First-principles data

With r2SCAN, we obtain for Hg₂Se₅Zn₃ (space group R3m) (remark: doubtful: the gap is so narrow that the bands may be inverted) a conduction-band effective mass of 0.04 m_0.
With PBEsol, we obtain for AsBiCa₂Mg (space group Cmc2₁) a conduction-band effective mass of 0.31 m_0.
With r2SCAN, we obtain for NaPSr (space group R3̄m) a conduction-band effective mass of 0.22 m_0.
Calculations on Mg₄O₅Zn (space group I4/mmm) with PBEsol+D3(BJ) yield a conduction-band effective mass of 0.34 m_0.
Calculations on B₃KS₅ (space group P1) with PBEsol yield a conduction-band effective mass of 1.03 m_0.
With MGGAC, we obtain for LiScSnPbO6 (space group R3) a conduction-band effective mass of 0.45 m_0.
With r2SCAN, we obtain for Pb₄S₄SeZn (space group R3m) a conduction-band effective mass of 0.28 m_0.
With r2SCAN, we obtain for B4PAs2Sb (space group R3m) a conduction-band effective mass of 0.30 m_0.